Simulation summary

| crystal | system | method | remark | result |
|---|---|---|---|---|
| amorphous SiO2 after drying, with exposed, strained Si and a free OH coverage of 1.4 per nm² | reaction Ru(EtCp)2 → RuC14H17* + H* (Ru(EtCp)2 = bis(ethylcyclopentadienyl)ruthenium) at a full inhibitor layer of aniline (bound by aniline → C6H6N* + H*; 1.4 per nm²), 1.45 nm² cell, gas at 10 Pa | transition-state theory on r2SCAN+rVV10 | not checked against measurements; one patch of a glass that a learned potential made; the slab has a lower form; with estimated vibrations | Arrhenius parameter E_a for the rate constant from the adsorbed state at 250 °C 2.39 eV; log10 of the attempt frequency for reaction from the adsorbed state in s⁻¹ at 250 °C 11.1; log k (base 10, k in s⁻¹) for the surface reaction from the adsorbed state at 250 °C -12.0; log10 of the rate constant of the reverse reaction in s⁻¹ at 250 °C 3.0; base-10 logarithm of the per-site forward rate in s⁻¹ at 250 °C, assuming no reverse reaction -17.9 |
| clean W(110) surface | reaction Mo(MeCp)(CO)2(NO) → O* + C8H7MoNO2* (Mo(MeCp)(CO)2(NO) = dicarbonyl(methylcyclopentadienyl)(nitrosyl)molybdenum) at a full inhibitor layer of aniline (bound by aniline → C6H6N* + ½ H2; 2.7 per nm²), 1.48 nm² cell, gas at 10 Pa | transition-state theory on r2SCAN+rVV10 | not checked against measurements; a product has no bond to the surface, and might desorb; from a constrained structure, not a true saddle; the top is only an upper limit; the top may be a constrained point on the way into the layer; with estimated vibrations | common logarithm of the net per-site reaction rate in s⁻¹ at 150 °C, competition from other reactions ignored 4.2 |
| bare TiN(100) | reaction MoCl5 → MoCl4* + Cl* at a full inhibitor layer of p-toluidine (bound by toluidine → C7H8N* + ½ H2; 5.6 per nm²), less one molecule per cell,, 1.78 nm² cell | rev-vdW-DF2//r2SCAN+rVV10 | not checked against measurements | reaction energy with the products still adsorbed, referenced to the separated reactants 0.50 eV |
| amorphous HfO2 with 6.7×10¹⁴ OH/cm² | tetraisopropoxohafnium adsorbed on a full inhibitor layer of acetic acid (bound by AcOH + OH* → C2H3O2* + H2O; 6.7 per nm²), 1.19 nm² cell | r2SCAN+rVV10 | crowded by its periodic images; one patch of a glass that a learned potential made | nearest-neighbor distance from the molecule's H to inhibitor O 2.26 Å; height of the precursor's Hf relative to the undisturbed layer's topmost non-H atom 2.2 Å; net Bader charge on the adsorbed molecule 0.00 e |
| clean Ru(0001) surface | reaction [C4H9S]* + SiH(NMe2)3 → NMe2* + [C4H9S]SiH(NMe2)2 (SiH(NMe2)3 = tris(dimethylamino)silane) at a full inhibitor layer of butanethiol (bound by BuSH → C4H9S* + ½ H2; 5.7 per nm²), 1.57 nm² cell, gas at 10 Pa | transition-state theory on optB88-vdW//r2SCAN+rVV10 | not checked against measurements; from a constrained structure, not a true saddle; the final products' energy is unknown; with estimated vibrations | common logarithm of the net per-site reaction rate in s⁻¹ at 150 °C, competition from other reactions ignored -74.3; common logarithm of the net per-site reaction rate in s⁻¹ at 250 °C, competition from other reactions ignored -60.9; common logarithm of the net per-site reaction rate in s⁻¹ at 350 °C, competition from other reactions ignored -51.7 |
| β-Si3N4(0001) with Si-H and NH surface densities of 6.0 and 6.0 nm⁻² | reaction Si-H* + RuCp2 → Si-Ru(C5H5)* + CpH (RuCp2 = bis(cyclopentadienyl)ruthenium), 1.50 nm² cell, gas at 10 Pa | transition-state theory on optB88-vdW//r2SCAN+rVV10 | r2SCAN+rVV10 missed its lab check on sticking probabilities; a lower path may exist | Arrhenius parameter E_a for the rate constant from the adsorbed state at 250 °C 2.42 eV; log k (base 10, k in s⁻¹) for the surface reaction from the adsorbed state at 250 °C -10.7; log10 of the rate constant of the reverse reaction in s⁻¹ at 250 °C 8.2; log10 of the reactive uptake coefficient at 250 °C -21.4 |
| clean Cu(111) surface | reaction [C4H9S]* + Ru(dmpd)2 → dmpd* + [C4H9S]Ru(dmpd) (Ru(dmpd)2 = bis(2,4-dimethylpentadienyl)ruthenium) at a full inhibitor layer of butanethiol (bound by BuSH → C4H9S* + ½ H2; 6.1 per nm²), 1.48 nm² cell | rev-vdW-DF2//r2SCAN+rVV10 | not checked against measurements; a surface atom is drawn up, over an unknown barrier; an inhibitor lifts off the surface, over an unknown barrier; from a constrained structure, not a true saddle; includes a rearrangement of the surface | ΔE‡ relative to the separated reactants 3.18 eV; activation barrier from the adsorbed state 3.56 eV |